formula; symmetry; system; theory; average DOS within approximately ±0.4 eV of the Fermi level [states/eV per atom]
NiAuSb; No. 216; Pt atom occupying an Au lattice site, sublattice concentration 1/8; rSCAN; 0.540